Formula  Symmetry  Case  Theory  Remark  Result
chalcopyrite ZnGeAs2  I-42d  Cd substituting for Zn, 1 in 8  optB88-vdW  doubtful: it includes the strain energy of another functional's geometry  substitution energy 0.46 eV
CoTi  Pm-3m  (110) surface, 12.5 Å film  DFT-PBE  doubtful  work function 3.97 eV
NbSiC2  R3m, No. 160  -  r2SCAN+rVV10  -  density of states within about 0.2 eV of the Fermi level 0.444 states/eV per atom; mean Fermi velocity 3.412 10⁵ m/s
GaAl2Sb3  P3m1, No. 156  -  DFT-PBEsol  -  volume 29.0 Å³/atom